Simulation summary

ωB97X-D3(BJ) gives gaseous GeH3(SiH3)⁻ (doublet, anion of: (silyl)germane) (remark: the ion is at best metastable) a highest spin population (Hirshfeld) on one monatomic H ligand of the Ge center of 0.12 and a Hirshfeld spin on the silyl ligand of 0.55. ωB97X-D3(BJ) predicts that gaseous GeH3(OH)⁺ (doublet, cation of: hydroxygermane) has a highest spin population (Hirshfeld) on one monatomic H ligand of the Ge center of 0.24 and a spin population (Hirshfeld) of the hydroxido ligand of 0.60.